Within hybrid DFT (HSE06), a substitutional tantalum impurity at the indium site in ZnInGaO₄ [R3m, #160] (ordered structure, +2 charge state) (remark: its small supercell probably lowers the symmetry) is found to have an on-site force constant of Ta along the softest direction of 17.5 eV/Å², a Ta self-force constant in the principal direction of intermediate stiffness of 28.7 eV/Å² and an on-site spring constant k_max of tantalum in the direction of greatest stiffness of 28.7 eV/Å².

The etch step (*Si)SiCl3 + Cl(g) → *Si• + SiCl4(g) (Cl• breaking the last Si-Si back bond) on Si(111) with one H on each top Si atom (periodic surface cell, 1.15 nm² in area) was studied in r2SCAN+rVV10 (remark: the saddle covers only part of the step; the saddle may be that of another motion; without the halogen atom's spin-orbit coupling), where its zero-point vibrational energy correction to the TS energy, with separated reactants as the zero of energy equals 0.01 eV.

the aqueous Ge–Si oxidation reaction between H₂O₂ and the GeH(GeH₃)(SiH₃)–SiH₃ molecular cluster model of SiGe (3 additional explicit water molecules, 1 M etchant, single-step oxidation, alternative to the lowest pathway found) was studied in LC-ωPBE-D3(BJ)/SMD//B3LYP-D4 (remark: this method missed its lab check; ωB97M-V's barriers for Ge and SiGe are far above those from measured etch rates), where its effective activation Gibbs energy at 25 °C (maximum rise above the lowest preceding minimum, reactants included) equals 159.7 kJ mol⁻¹.

Within PBEsol + dilute-defect thermodynamics with r2SCAN vibrations, an aluminum-on-yttrium antisite in Al₃Y [P6₃/mmc, #194] (remark: not checked against measurements) is found to have a log10 of the equilibrium defect site fraction (per lattice site) at 400 °C, on-stoichiometry of -11.5, a log10 of the equilibrium defect site fraction (per lattice site) at 400 °C, 0.2 at.% Al excess of -2.7 and a log10 of the equilibrium defect site fraction (per lattice site) at 400 °C, 0.2 at.% Y excess of -24.9.

Within transition-state theory on HSE06-D3(BJ)//r2SCAN+rVV10, the reaction [C2H5O]* + Mo(PhEt)2 → [C2H5O]Mo(PhEt)* + PhEt (Mo(PhEt)2 = bis(ethylbenzene)molybdenum) at a full inhibitor layer of ethanol (bound by EtOH + OH* → C2H5O* + H2O; 5.4 per nm²) on amorphous Al₂O₃ surface bearing 7.2 OH groups per nm² (1.11 nm² supercell, gas pressure 10 Pa) (remark: not checked against measurements; an unconfirmed saddle; crowded by its periodic images; one patch of a glass that a learned potential made; the separated products may be too high; the slab has a lower form; with estimated vibrations) is found to have a log10(r_net / s⁻¹) per site at 150 °C, competing reactions neglected of -29.9, a log10(r_net / s⁻¹) per site at 250 °C, competing reactions neglected of -24.6 and a log10(r_net / s⁻¹) per site at 350 °C, competing reactions neglected of -21.0.

An O atom (bonded to 3 Ga at 1.86 to 1.96 Å) (the higher in coupling of 2 such) in a-Ga₂O₃ (quenched structure 3, no defects) was studied in r2SCAN with semicore states (remark: such values missed their lab check; a learned potential made the glass), where its electric quadrupole coupling constant C_Q of the O-17 nucleus equals 5.59 MHz.

Within rev-vdW-DF2//r2SCAN+rVV10, the reaction C2H3O2* + H2O → AcOH + OH* at a full inhibitor layer of acetic acid (bound by AcOH → C2H3O2* + ½ H2; 6.7 per nm²) on clean Cu(111) (1.48 nm² of surface per supercell) (remark: r2SCAN+rVV10 missed its lab check on layers' densities and losses) is found to have an ETS relative to the separated reactants of 0.15 eV, an adsorbed-product state energy with respect to the isolated reactants of -0.26 eV, a reaction energy from the separated reactants to the separated products of 0.58 eV and a byproduct desorption energy, E_des of 0.83 eV.

H2O adsorbed on bare diamond(100), with symmetric dimers (2×1) (coverage 0.99 per nm², intact) was studied in r2SCAN+rVV10 (remark: a lower magnetic state wasn't used; at best metastable, as a reacted form is lower in r2SCAN+rVV10), where its deformation energy of the substrate equals 0.00 eV, its adsorbate contribution to the deformation energy equals 0.01 eV, its adsorbate-surface interaction energy relative to the deformed fragments equals -0.29 eV, its nonlocal vdW term of the adsorption energy equals -0.12 eV, its change in vibrational zero-point energy (ZPE) due to adsorption equals 0.03 eV and its harmonic wavenumber of the highest-frequency adsorbate mode equals 3882 cm⁻¹.

Ge on Al's site in AlSb [F-43m] was studied in DD-RSH-CAM, where its d_min(Ge–Sb), q = 0 equals 2.72 Å, its Ge dopant offset from the lattice site at q = 0 equals 0.06 Å, its d_min(Ge–Sb), q = -1 equals 2.70 Å and its Ge dopant offset from the lattice site at q = -1 equals 1.73 Å.

Within r2SCAN (VASP), Hf_Ge at the ESF on the (111) plane in Ge [Fd3̄m, #227] (net charge 0, measured from its energy on the bulk site) (remark: not checked against measurements) is found to have an E_site at d = 1.2 Å from the fault center (cubic layer) of -0.097 eV, an E_site at d = 2.0 Å from the fault center (hexagonal layer) of -0.133 eV, an E_site at d = 4.5 Å from the fault center (hexagonal layer) of -0.142 eV, an E_site at d = 5.3 Å from the fault center (cubic layer) of -0.086 eV and an E_site at d = 8.6 Å from the fault center (cubic layer) of 0.000 eV.

One Ne atom in amorphous SiCN:H with a hydrogen content of 39 at.% (simulation cell Si₃₆N₂₂C₂₈H₅₄) (bottleneck ring of one model cell (13 Si, 10 C, 3 N), center-to-nearest-atom distance 2 Å in the undisturbed glass, minimum contact distance 2.12 Å (Ne···H)) was studied in transition-state theory on r2SCAN+rVV10 (remark: not checked against measurements; the glass is a bond-switching model; uncertain by an order of magnitude or more; a real film may be far more permeable), where its log10 P at 25 °C for that cell (dilute-gas permeability P in mol/(m·s·Pa)) equals -16.4, its log10 P at 200 °C for that cell (dilute-gas permeability P in mol/(m·s·Pa)) equals -15.3 and its log10 P at 400 °C for that cell (dilute-gas permeability P in mol/(m·s·Pa)) equals -14.8.

Within B2GP-PLYP-D3(BJ)//ωB97X-D3(BJ), gaseous Co(CO)⁻ (triplet, anion of: carbonylcobalt) (remark: the singlet is spin-contaminated, so the true gap is probably about twice this) is found to have an electronic energy of the singlet state with respect to the triplet state of 0.96 eV.

the gas-phase dissociative electron attachment e⁻ + Zr(MeCp) → Zr + MeCp⁻ was studied in CCSD(T)//ωB97X-D3(BJ) (remark: not checked against measurements; a ground state's spin is unsure; an atom's spin-orbit lowering may be too small), where its Eth (thermochemical, 0 K) equals 2.32 eV.

gaseous Ni(O)H (name: hydridooxonickel) was studied in ωB97M-V//ωB97X-D3(BJ) (remark: not checked against measurements; a ground state's spin is unsure), where its vertical ionization energy equals 10.86 eV, its adiabatic ionisation energy to the rearranged cation equals 6.34 eV, its EA_v equals 2.56 eV and its adiabatic EA equals 2.67 eV.

Within ωB97M-V/C-PCM//B3LYP-D4, the aqueous cleavage of the Si-O bond of SiF2-O in the ring SiF2O(SiH2O)3 (a cluster model of SiO2) by water (in pure water, 3 extra waters treated explicitly, associative pathway other than the most favorable one found) (remark: this method missed its lab check) is found to have an effective activation Gibbs energy at 25 °C (maximum rise above the lowest preceding minimum, reactants included) of 52.1 kJ mol⁻¹.

An O atom (bonded to 2 In, 1 Ga and 1 Zn; to 1 In, 1 Ga and 1 Zn without the defect; 3.16 Å from the defect) at interstitial H (charge -1; as a hydroxyl; nearest metals Zn at 2.5 Å, In at 2.7 Å, Ga at 2.7 Å, Ga at 2.9 Å and Ga at 3.0 Å) in amorphous InGaZnO_x (In/Ga/Zn molar ratio 2/1/2) was studied in DFT (r2SCAN) (remark: not checked against measurements; a learned potential made the glass; it may ionize in a larger cell; metals trap two of the electrons, and in HSE06 such forms are almost never as stable as charge +1; includes a lasting rearrangement of the glass; without the cell's charged background, about 0.2 eV higher per unit of positive charge; with the core hole its sign may differ), where its initial-state oxygen 1s core-electron binding energy minus its mean value in the film without defects equals 0.05 eV and its initial-state ΔBE(O 1s) vs. the same atom without the defect equals 0.23 eV.

Within transition-state theory on r2SCAN+rVV10, the reaction Si-Si + HF → Si-F + H-Si of one molecule with one Si-Si bond in SiN:H (Si-rich, amorphous, H content 13 at.%, model Si₅₂N₅₆H₁₆) (at one 2.56 Å bond picked for a low transition state, with the attacked Si bonded to 1 H, 2 N and 1 Si, and the leaving Si to 1 N and 3 Si at angles of 89°, 118° and 126° to the bond) (remark: not checked against measurements; the glass is a bond-switching model; other bonds change too; may be several orders of magnitude too high; the highest of 4 saddles; a higher saddle may lie on the way; no tunnelling or back reaction) is found to have a base-10 logarithm of the unimolecular rate constant in s⁻¹ for reaction of the pre-reactive complex at 25 °C of -1.9 and a base-10 logarithm of the per-bond reaction rate in s⁻¹ under equilibrium with the gas phase (p = 1 bar, T = 25 °C) of -1.9.

Within CCSD(T) with measured sublimation enthalpies, the reaction 2/3 Al(CH3)3(g) + MoO2Br2(g) → Mo(s) + 2/3 AlBr3(g) + 2 CO(g) + 3 H2(g) is found to have a ΔrH(298 K) of 0.51 eV.

Within HSE06 on r2SCAN geometries, a Zn atom (bonded to 4 O; 3.04 Å from the defect) at interstitial H (charge -1; as a hydroxyl; nearest metals In at 2.3 Å, In at 2.7 Å, Zn at 2.8 Å, In at 2.8 Å and Zn at 3.0 Å) in amorphous oxide of In and Zn in the atomic ratio 1:1 (remark: such values missed their lab check; a learned potential made the glass; it may ionize in a larger cell; metals trap two of the electrons, and in HSE06 such forms are almost never as stable as charge +1; includes a lasting rearrangement of the glass) is found to have a ⁶⁷Zn quadrupolar coupling constant C_Q of 23.8 MHz.

A Zn atom (neighbours O at 1.92, 2.00, 2.02 and 2.04 Å; nearest metal Zn at 2.74 Å; 2.19 Å from the defect) at an O vacancy (charge +1; the missing O was bonded to 1 Ga and 3 Zn; nearest metals Zn at 1.6 Å, Zn at 1.9 Å, Zn at 2.2 Å, Ga at 3.2 Å and Zn at 3.2 Å) in amorphous oxide of Ga and Zn in the atomic ratio 1:2 was studied in LAK on r2SCAN geometries (remark: not checked against measurements; a learned potential made the glass; the isotropic part lacks core polarization; this form is never the stable one in HSE06), where its A_iso(⁶⁷Zn) equals 11.9 MHz, its ⁶⁷Zn hyperfine coupling Axx (smallest-magnitude principal value) equals 7.6 MHz, its zinc-67 principal hyperfine parameter A of intermediate magnitude equals 10.0 MHz and its principal value of A(⁶⁷Zn) with the largest magnitude equals 18.1 MHz.

Within hybrid DFT (HSE06), a nickel interstitial defect in rhombohedral GeTe (remark: a lower state may be missing; spin-orbit coupling matters here, and is left out; less sure for a partly filled d or f shell; this method missed its lab check) is found to have a (+1/0) defect level above the top of the valence band of 0.28 eV and a (+1/0) defect level below the bottom of the conduction band of 0.45 eV.

the C54 TiSi₂ (132) twin boundary (a < b < c setting) was studied in LAK + Landauer transport (remark: the same calculation in r2SCAN missed its lab check on pure metals' clean boundaries), where its AR equals 2.14 fΩ m², its mean probability of electron backscattering at the interface equals 57.5 % and its Landauer conductance per unit area equals 0.2684 ×10¹⁵ S/m².

the reaction AlH2(CH3)* → AlH2* + CH3* on Al/Ir-terminated IrAl(110) was studied in r2SCAN+rVV10//rev-vdW-DF2 (remark: the same calculation in rev-vdW-DF2 missed its lab check; the barrier may be far too high, as the path may not begin at the reactant's lowest pose), where its apparent activation barrier, referenced to the gas-phase reactant equals -2.88 eV.

Within harmonic transition-state theory on optB88-vdW//rev-vdW-DF2, the reaction cyclo[CH(O)CH2CH2CHCHCH]* → chd* + O* on Ru(0001) (chd: 1,3-cyclohexadiene) (remark: the same calculation in rev-vdW-DF2 missed its lab check on barriers) is found to have a lg(k_fwd/s⁻¹) at 200 °C of 7.8, a lg(k_fwd/s⁻¹) at 300 °C of 8.8, a lg(k_fwd/s⁻¹) at 400 °C of 9.6 and a lg(k_rev/s⁻¹) at 300 °C, site-normalised, unit coverages of 1.1.